First-principles data

VASP (PBEsol with hybrid band edges) gives 10^19.1 cm⁻³ Al-doped 4H-SiC from growth at 1900 °C and anion share 0.8 a log10 of the holes per cm³ of 16.72, an acceptor level of 0.354 eV, a log10 of the compensating charge per cm³ of 15.74, a log10 of the solubility per cm³ of 19.93 and a supersaturation of -0.615 eV.
VASP (PBEsol) gives ZnTe, doped with 10^16.89 cm⁻³ Li, grown at 1000 °C with anion share 0.31 a log10 of the holes per cm³ of 18.61, an acceptor level of 0.0447 eV, a log10 of the solubility per cm³ of 21.09 and a supersaturation of -1.12 eV.
HSE (33% exact exchange) defect energies in mass action gives a crystal of SnS grown at anion share 1 and a temperature of 400 °C, with sodium doping of 10^18.6 per cm³ a log10 of the holes per cm³ of 18.82, a log10 of the compensating charge per cm³ of 12.68, a log10 of the solubility per cm³ of 19.45 and a supersaturation of -0.206 eV.
Our DFT code (r²SCAN) predicts that a crystal of SnSe grown at anion share 1 and a temperature of 700 °C, with sodium doping of 10^19.95 per cm³ has a log10 of the holes per cm³ of 20.44, an acceptor level of 0.00104 eV and a supersaturation of -0.233 eV.
Our DFT code (r²SCAN) gives WS2, doped with 10^20.65 cm⁻³ Nb, grown at 1100 °C with anion share 0.8 a log10 of the holes per cm³ of 20.65, an acceptor level of 0.110 eV, a log10 of the solubility per cm³ of 20.87 and a supersaturation of -0.171 eV.
VASP (PBEsol with hybrid band edges) gives GaAs grown in a hydrogen ambient (10^−1 bar, 720 °C, anion share 0.28) with Mg at a doping level of 10^17.35 cm⁻³ and given a post-growth anneal at 550 °C a log10 of the holes per cm³ of 17.32, a log10 of the compensating charge per cm³ of 12.47 and a supersaturation of -0.363 eV.